Task: estimate the r²SCAN result for the Ge 3d XPS peak of monoclinic ordered NiGe<sub>0.25</sub>Si<sub>0.75</sub> (space group P2<sub>1</sub>/m) (reference: germanium, in space group 227).
Answer: binding energy from the Fermi level 29.06 eV, binding energy shift -0.30 eV, initial state part of the shift 0.05 eV and screening part of the shift -0.34 eV

Q: What does r²SCAN give for the Se 3d XPS peak of zinc blende mercury selenide (space group F-43m) (reference: 2H-NbSe2, in space group 194)?
A: The binding energy from the Fermi level is 53.35 eV, the binding energy shift is 0.25 eV, the initial state part of the shift is 0.32 eV and the screening part of the shift is -0.07 eV.

Q: What does r²SCAN give for the Sn 3d core level of delta-AuSn (space group P63/mmc) (reference: white tin, in space group 141)?
A: The binding energy from the Fermi level is 485.21 eV, the binding energy shift is 0.31 eV, the initial state part of the shift is 0.21 eV and the screening part of the shift is 0.09 eV.

Q: What does r²SCAN give for the O 1s core level of cubic perovskite BaNbO3 (space group Pm-3m) (reference: IrO2, in space group 136)?
A: The binding energy from the Fermi level is 530.74 eV, the binding energy shift is 0.74 eV, the initial state part of the shift is 0.22 eV and the screening part of the shift is 0.53 eV.

Task: estimate the r²SCAN result for the In 3d XPS peak of cubic Pd<sub>3</sub>In<sub>7</sub> (space group Im-3m) (reference: indium, in space group 139).
Answer: binding energy from the Fermi level 443.84 eV, binding energy shift -0.06 eV, initial state part of the shift -0.09 eV and screening part of the shift 0.04 eV

Q: What does r²SCAN give for the Pd 3d XPS peak of tetragonal palladium(II) selenide (PdSe) (space group P4<sub>2</sub>/m) (reference: palladium, in space group 225)?
A: The binding energy from the Fermi level is 336.10 eV, the binding energy shift is 1.02 eV, the initial state part of the shift is 0.05 eV and the screening part of the shift is 0.97 eV.

Q: What does r²SCAN give for the W 4f core level of TaW (space group Fd-3m) (reference: tungsten, in space group 229)?
A: The binding energy from the Fermi level is 30.62 eV, the binding energy shift is -0.78 eV, the initial state part of the shift is -0.72 eV and the screening part of the shift is -0.06 eV.

Q: What does r²SCAN give for the Al 2p XPS peak of Ti<sub>5</sub>Al<sub>2</sub>C<sub>3</sub> MAX phase (reference: aluminium, in space group 225)?
A: The binding energy from the Fermi level is 71.80 eV, the binding energy shift is -0.90 eV, the initial state part of the shift is -1.01 eV and the screening part of the shift is 0.12 eV.

Q: What does r²SCAN give for the Al 2p XPS peak of mayenite electride (Ca<sub>6</sub>Al<sub>7</sub>O<sub>16</sub>) (reference: aluminium, in space group 225)?
A: The binding energy from the Fermi level is 75.02 eV, the binding energy shift is 2.32 eV, the initial state part of the shift is 0.53 eV and the screening part of the shift is 1.79 eV.

Task: estimate the r²SCAN result for the Ni 2p core level of Ni3Ga4 (space group Ia-3d) (reference: NiAl, in space group 221).
Answer: binding energy from the Fermi level 852.79 eV, binding energy shift -0.01 eV, initial state part of the shift 0.06 eV and screening part of the shift -0.07 eV

Task: estimate the HSE06 result for the Sr 3d5/2 XPS peak of rhombohedral Sr<sub>2</sub>Zn<sub>17</sub> (space group R-3m).
Answer: binding energy from the Fermi level 131.26 eV

Q: What does r²SCAN give for the Fe 2p XPS peak of CuAl2-type diiron boride (reference: LaFePO, in space group 129)?
A: The binding energy from the Fermi level is 707.47 eV, the binding energy shift is 0.67 eV, the initial state part of the shift is 0.57 eV and the screening part of the shift is 0.10 eV.

Q: What does r²SCAN give for the S 2p XPS peak of zirconium carbosulfide MAX phase (reference: 2H-TaS2, in space group 194)?
A: The binding energy from the Fermi level is 162.64 eV, the binding energy shift is 1.83 eV, the initial state part of the shift is 1.54 eV and the screening part of the shift is 0.30 eV.

Q: What does r²SCAN give for the Au 4f XPS peak of tetragonal Nb<sub>3</sub>Au<sub>2</sub> (space group I4/mmm) (reference: gold, in space group 225)?
A: The binding energy from the Fermi level is 84.63 eV, the binding energy shift is 0.63 eV, the initial state part of the shift is 0.73 eV and the screening part of the shift is -0.09 eV.

Q: What does HSE06 give for the Pd 3d5/2 XPS peak of monoclinic NiPdSi<sub>2</sub> (space group P2<sub>1</sub>/m)?
A: The binding energy from the Fermi level is 335.51 eV.

Q: What does r²SCAN give for the Mn 2p XPS peak of orthorhombic MnCoSi (space group Pnma) (reference: ferromagnetic MnP, in space group 62)?
A: The binding energy from the Fermi level is 638.84 eV, the binding energy shift is 0.14 eV, the initial state part of the shift is -0.28 eV and the screening part of the shift is 0.43 eV.

Task: estimate the r²SCAN result for the Mn 2p XPS peak of orthorhombic Mn<sub>2</sub>CoGe (space group Imm2) (reference: ferromagnetic MnP, in space group 62).
Answer: binding energy from the Fermi level 638.74 eV, binding energy shift 0.04 eV, initial state part of the shift -0.27 eV and screening part of the shift 0.31 eV

Q: What does r²SCAN give for the Ti 2p XPS peak of monoclinic Ti<sub>3</sub>Se<sub>4</sub> (space group C2/m) (reference: titanium, in space group 194)?
A: The binding energy from the Fermi level is 453.41 eV, the binding energy shift is -0.39 eV, the initial state part of the shift is 0.72 eV and the screening part of the shift is -1.11 eV.

Q: What does r²SCAN give for the Tl 4f core level of Ho3Tl5 (space group Cmcm) (reference: thallium, in space group 194)?
A: The binding energy from the Fermi level is 117.60 eV, the binding energy shift is -0.20 eV, the initial state part of the shift is 0.01 eV and the screening part of the shift is -0.21 eV.

Q: What does r²SCAN give for the B 1s core level of hP12-WB2 (space group P63/mmc) (reference: ZrB2, in space group 191)?
A: The binding energy from the Fermi level is 188.53 eV, the binding energy shift is 0.63 eV, the initial state part of the shift is 0.64 eV and the screening part of the shift is -0.01 eV.

Q: What does r²SCAN give for the Zn 2p core level of Hf3Zn3N (space group Fd-3m) (reference: zinc, in space group 194)?
A: The binding energy from the Fermi level is 1021.38 eV, the binding energy shift is -0.42 eV, the initial state part of the shift is -0.20 eV and the screening part of the shift is -0.22 eV.

Task: estimate the HSE06 result for the O 1s core level of cubic SrRuO3 (space group Pm-3m).
Answer: binding energy from the Fermi level 528.25 eV

Q: What does r²SCAN give for the O 1s XPS peak of monoclinic VMoO<sub>2</sub> (space group Pc) (reference: IrO2, in space group 136)?
A: The binding energy from the Fermi level is 529.94 eV, the binding energy shift is -0.06 eV, the initial state part of the shift is -0.58 eV and the screening part of the shift is 0.52 eV.

Q: What does r²SCAN give for the Al 2p XPS peak of hexagonal CePt<sub>3</sub>Al<sub>2</sub> (space group P6/mmm) (reference: aluminium, in space group 225)?
A: The binding energy from the Fermi level is 72.54 eV, the binding energy shift is -0.16 eV, the initial state part of the shift is -0.44 eV and the screening part of the shift is 0.28 eV.